Simulation summary

We ran r2SCAN on an ordered alloy with Ga substituting for 1 of 16 Mo atoms in Mo (Im-3m, no. 229) (neutral Mo15Ga cell of symmetry Pm-3m, in tension along [100], other stresses relaxed) and found that its length of the most stretched Mo–Mo bond at 12.5% tensile strain is 3.615 angstrom, its length of the most stretched Mo–Mo bond at 15% tensile strain is 3.702 angstrom and its length of the most stretched Mo–Mo bond at 17.5% tensile strain is 3.749 angstrom.